| Formula | Symmetry | Case | Theory | Remark | Result |
|---|---|---|---|---|---|
| In3AlNAs3 | #8 | - | r2SCAN+D3(BJ)-ATM | - | volume 23.0 Å³ per atom |
| ordered Mg0.25Cd0.25Zn0.5S | #8 | +1.6% biaxial strain parallel to (001) | r²SCAN | without LO-TO splitting | highest zone-center phonon 344 cm⁻¹ |